DFT results

* OH-terminated α-cristobalite SiO2(101) bearing 4.9 single Si–OH groups per square nanometer, C atom (bonded to 3 H and O; one of 4 alike) of intact adsorbed Hf(OMe)4, coverage 0.61 × 10¹⁴ cm⁻²: r2SCAN on r2SCAN+rVV10 geometries initial-state Bader charge of C (no core hole) 0.49 e, final-state Bader charge of C, including the core-hole charge -0.54 e, number of electrons gained by the adsorbate on core-hole formation from Bader analysis, which overestimates the charge transfer 0.07, range of initial-state C 1s core-level shifts among like atoms (max − min) 0.17 eV
* Ru(0001), with a quarter layer of O in hcp hollows (2×2), C atom (in C6H14NSi; bonded to 3 H and C; one of 4 alike) of reacted SiH3(NiPr2) (split into C6H14NSi (on O and Ru) and 3 × H (on Ru)), coverage 0.99 per nm²: r2SCAN on r2SCAN+rVV10 geometries (remark: other products may be lower) initial-state Bader charge of C (no core hole) 0.03 e, range of initial-state C 1s core-level shifts among like atoms (max − min) 0.21 eV